When Pt4Ag5 (I4/mmm) is calculated with EAM (force field), the C44 is 69.65 GPa, the VRH Poisson's ratio is 0.364, the speed of sound (longitudinal, polycrystalline) is 3.699 km s⁻¹, the transverse elastic wave velocity in the polycrystal is 1.711 km s⁻¹ and the θ_D from the mean sound velocity is 229.7 K. When CsThS2F (P2_1/m) is calculated with HSE06, the formation energy from the elements is -2.53 eV per atom. When the (11-20) surface of GaAl4AsSb4 (R3m) (6.4 Å film) is calculated with HSE06, the VBM depth below vacuum is 5.34 eV. We ran r2SCAN on the (10-10) face of WRh5 intermetallic (P-62m) (t_film = 8.1 Å) and found that its surface energy per unit area is 2.82 J m-2. When the point defect V_C (q = 0) in KBC4N4 (I4_1/a) (40 atoms per supercell, pure elements as reference) is calculated with PET-OMat-S (machine-learned potential), the defect formation energy is 3.08 eV. We ran MS-PBEl on a (100)-oriented film of manganese aluminum (MnAl) (~8 Å thick, indexed on the ordered crystal's axes, outermost Al replaced by Sn) and found that its magnetization M is 1.34 μ_B/atom. When the point defect Pb_Al (next to 6 Al and 8 Fe) in Fe2NiAl3 intermetallic (P4/mmm) (substituted fraction x = 1/12) is calculated with AM05 (remark: doubtful), the net spin magnetisation per cell is 1.722 μB. When the point defect Sb_Se in MgCd3S2Se2 (Amm2) (substituted fraction x = 1/8) is calculated with PBEsol (remark: doubtful), the net spin magnetisation per cell is 0.300 μB and the highest spin magnetic moment among all atomic sites is 0.078 μB.